compound  symmetry  theory  near-Fermi-level density of states (DOS, window half-width ≈ 0.4 eV) [states/eV per atom]
TaSi2C3  P3m1, no. 156  PBEsol  0.209